## bare α-quartz SiO2(0001), closed by siloxane bridges, band of the rock of CH3 bonded to C (mixed with the N-C stretch of CH3 bonded to N; C-C stretch of CH3 bonded to C; the 2nd highest in wavenumber of 4 such; one mode per cell) at the reacting site after the step Hf(NEtMe)4 → Hf(NEtMe)3* + NEtMe*, 1.4 nm² cell
r2SCAN+rVV10 results
remark: the product may have lower forms
proportion of the band due to the named motion: 28 %